Simulation summary

r²SCAN predicts that a 2D sheet of PdP₂S₆ in C2, monoclinic (3L) (remark: doubtful) has a mean electron mass of 0.66 electron masses.
r²SCAN predicts that Sr₂SiO₄ in Fddd, orthorhombic has a mean electron mass of 0.43 electron masses.
HSE predicts that ordered Cd₀.₅Hg₀.₂₅Zn₀.₂₅S in I4̄2m, tetragonal has a mean electron mass of 0.15 electron masses.
GGA-PBEsol gives rubidium magnesium iron hydride (Rb₂MgFeH₆) in P3̄m1, trigonal a mean electron mass of 1.56 electron masses.
optB86b-vdW predicts that lithium gold hydride (LiAuH₂) in R3̄m, rhombohedral has a mean electron mass of 0.10 electron masses.
GGA-PBEsol gives calcium cobalt fluoride (CaCoF₄) in I4₁/a, tetragonal (remark: doubtful) a mean electron mass of 7.19 electron masses.
BEEF-vdW predicts that Sc₂In₂Al₂GaN₇ in Cm, monoclinic (remark: doubtful) has a mean electron mass of 1.08 electron masses.
r²SCAN predicts that RaFAt in P4/nmm, tetragonal has a mean electron mass of 0.22 electron masses.
rMS-RPBEl predicts that SrUO4 in R-3m (remark: doubtful) has a mean electron mass of 4.33 electron masses.
rev-vdW-DF2 predicts that ordered Hf₀.₆Zr₀.₄S₁.₂Se₀.₈ in Cm, monoclinic (remark: doubtful) has a mean electron mass of 0.54 electron masses.
TASK predicts that Cs₂NH₅ in Cm, monoclinic (remark: doubtful) has a mean electron mass of 1.04 electron masses.
GGA-PBEsol gives magnesium beryllium tin phosphide (MgBeSn₂P₄) in I4̄, tetragonal (remark: doubtful) a mean electron mass of 0.25 electron masses.
r²SCAN predicts that ordered InP₀.₈Sb₀.₂ in Imm2, orthorhombic (remark: doubtful: the gap is so narrow that the bands may be inverted) has a mean electron mass of 0.05 electron masses.
r²SCAN gives Rb₃TlLa₂In₂O₈ in C2/m, monoclinic (remark: doubtful) a mean electron mass of 0.35 electron masses.
DFT-LDA predicts that a 2D sheet of InGa₅Se₂S₄ in Cm, monoclinic (2L) has a mean electron mass of 0.17 electron masses.
LAK gives Rb₂TeCl₄I₂ in I4/m, tetragonal a mean electron mass of 0.60 electron masses.
GGA-PBEsol predicts that ordered Ba₀.₅Sr₀.₅Ca₂PSb in I4mm, tetragonal has a mean electron mass of 0.48 electron masses.
r2SCAN+rVV10 gives Cs₃Bi₃S₃Te₂Se in Cm, monoclinic a mean electron mass of 0.20 electron masses.
GGA-PBEsol predicts that Ba4TeSeH4 in Cmmm has a mean electron mass of 0.43 electron masses.
GGA-PBEsol gives ordered W₀.₅Mo₀.₅O₃ in Pm, monoclinic (remark: doubtful) a mean electron mass of 0.78 electron masses.
r2SCAN+SOC predicts that Cu₂CdSiS₂Se₂ in Fmm2, orthorhombic has a mean electron mass of 0.17 electron masses.
HISS+SOC gives Ge₃S₂I₂ in C2/m, monoclinic a mean electron mass of 0.21 electron masses.
rVV10 predicts that a 2D sheet of chromium sulfide (CrS₂) in R3m, rhombohedral (2L) has a mean electron mass of 0.92 electron masses.
r²SCAN predicts that rubidium selenide (Rb₂Se₅) in C2/m, monoclinic has a mean electron mass of 0.65 electron masses.